Simulation summary

DFT-r2SCAN gives AuCMo2O2 in P-6m2 a crystallographic density D_x of 9.13 g cm⁻³, a cohesive energy of 5.67 eV atom⁻¹ and a Fermi-level density of states of 0.16 per eV per atom.
DFT-PBEsol predicts that C7Cd3V14 in P-3m1 has a crystallographic density D_x of 6.70 g cm⁻³, a ΔE vs. competing phases of 34 meV/atom and a Fermi-level density of states of 0.56 per eV per atom.
r²SCAN+rVV10 predicts that VO2F·H2O in Pc has a crystallographic density D_x of 3.02 g cm⁻³, a ΔE vs. competing phases of -11 meV/atom and a cohesive energy of 4.72 eV atom⁻¹.
DFT-r2SCAN gives CLu4N16Si9Sr2 in Cm a crystallographic density D_x of 5.74 g cm⁻³, a ΔE vs. competing phases of 50 meV/atom and a cohesive energy of 6.04 eV atom⁻¹.
DFT-r2SCAN predicts that Cu2Ni2O16VW3 in P2 has a crystallographic density D_x of 7.40 g cm⁻³, a ΔE vs. competing phases of 37 meV/atom, a cohesive energy of 5.64 eV atom⁻¹ and a Fermi-level density of states of 0.25 per eV per atom.
DFT-r2SCAN predicts that GeO6PtSr2 in Fm-3m has a crystallographic density D_x of 7.60 g cm⁻³, a ΔE vs. competing phases of 131 meV/atom, a cohesive energy of 4.99 eV atom⁻¹ and a Fermi-level density of states of 0.12 per eV per atom.
DFT-r2SCAN gives H6IrLi3 in Im-3m a crystallographic density D_x of 2.66 g cm⁻³, a ΔE vs. competing phases of 36 meV/atom and a cohesive energy of 3.08 eV atom⁻¹.
r²SCAN+rVV10 gives Rb3CoSe3 in Cmce a crystallographic density D_x of 3.91 g cm⁻³, a ΔE vs. competing phases of 23 meV/atom and a cohesive energy of 3.23 eV atom⁻¹.
r²SCAN+rVV10 predicts that CLa3Sn in Pm-3m has a crystallographic density D_x of 6.46 g cm⁻³, a ΔE vs. competing phases of -22 meV/atom, a cohesive energy of 5.40 eV atom⁻¹ and a Fermi-level density of states of 0.48 per eV per atom.
DFT-r2SCAN predicts that ScMgV2Al3 in P-6m2 has a crystallographic density D_x of 3.50 g cm⁻³, a cohesive energy of 3.87 eV atom⁻¹ and a Fermi-level density of states of 0.609 per eV per atom.
DFT-r2SCAN gives YPt2Ga in P63/mmc a crystallographic density D_x of 12.21 g cm⁻³, a ΔE vs. competing phases of 19 meV/atom, a cohesive energy of 5.71 eV atom⁻¹ and a Fermi-level density of states of 0.49 per eV per atom.
DFT-r2SCAN gives La17CmO24Cl6 in P2/m a crystallographic density D_x of 5.71 g cm⁻³, a ΔE vs. competing phases of 64 meV/atom and a cohesive energy of 6.60 eV atom⁻¹.
DFT-r2SCAN predicts that anti-Ruddlesden–Popper As2Ca4O in I4/mmm has a crystallographic density D_x of 3.42 g cm⁻³, a ΔE vs. competing phases of -51 meV/atom and a cohesive energy of 4.37 eV atom⁻¹.
r²SCAN+rVV10 gives CsRbSiTe3 in C2/m a crystallographic density D_x of 4.16 g cm⁻³, a ΔE vs. competing phases of 6 meV/atom and a cohesive energy of 3.14 eV atom⁻¹.
r²SCAN+rVV10 predicts that CsCu2S4V in Ama2 has a crystallographic density D_x of 3.91 g cm⁻³, a ΔE vs. competing phases of -27 meV/atom and a cohesive energy of 4.29 eV atom⁻¹.
r²SCAN+rVV10 gives AgBiPb3Te5 in Cm a crystallographic density D_x of 8.14 g cm⁻³, a ΔE vs. competing phases of 38 meV/atom and a cohesive energy of 3.09 eV atom⁻¹.
DFT-r2SCAN gives fluorite-type Al2Cu in Fm-3m a crystallographic density D_x of 4.14 g cm⁻³, a ΔE vs. competing phases of -51 meV/atom, a cohesive energy of 3.90 eV atom⁻¹ and a Fermi-level density of states of 0.27 per eV per atom. Experiment gives Al2Cu (C16, I4/mcm) a density of 4.357 g/cm³.
DFT-r2SCAN gives alpha-O5PTa a crystallographic density D_x of 5.84 g cm⁻³, a ΔE vs. competing phases of 20 meV/atom and a cohesive energy of 6.44 eV atom⁻¹.
DFT-r2SCAN gives InNi12Zr3 in P-4m2 a crystallographic density D_x of 8.82 g cm⁻³, a ΔE vs. competing phases of 0 meV/atom, a cohesive energy of 5.08 eV atom⁻¹ and a Fermi-level density of states of 0.64 per eV per atom.
DFT-r2SCAN gives AgGaHg2S4 in I-42m a crystallographic density D_x of 6.19 g cm⁻³, a ΔE vs. competing phases of 18 meV/atom and a cohesive energy of 2.73 eV atom⁻¹.
r²SCAN+rVV10 gives Bi2CoIrSe2 in P2_1 a crystallographic density D_x of 11.43 g cm⁻³, a ΔE vs. competing phases of 49 meV/atom and a cohesive energy of 4.09 eV atom⁻¹.
DFT-r2SCAN predicts that Pb2ScHf6N6 in R-3m has a crystallographic density D_x of 12.02 g cm⁻³, a cohesive energy of 6.66 eV atom⁻¹ and a Fermi-level density of states of 0.32 per eV per atom.
DFT-r2SCAN predicts that La2OTh3 in C2/m has a crystallographic density D_x of 9.52 g cm⁻³, a ΔE vs. competing phases of 126 meV/atom, a cohesive energy of 5.68 eV atom⁻¹ and a Fermi-level density of states of 0.99 per eV per atom.
DFT-r2SCAN gives Nd2O7Pd2 in Fd-3m a crystallographic density D_x of 7.27 g cm⁻³ and a ΔE vs. competing phases of -60 meV/atom.